DFT results

crystal, case, method, shortest O-W bond length between adsorbate and surface [Å]
"benzaldehyde adsorbed on W(110), with half a layer of O in threefold hollows (2×1)", "coverage 0.88 per nm², intact", rev-vdW-DF2, 2.08